CdO (space group #223), neutral O vacancy, 24-atom cell by DFT-r2SCAN => median photon energy of the optical transitions 3.115 eV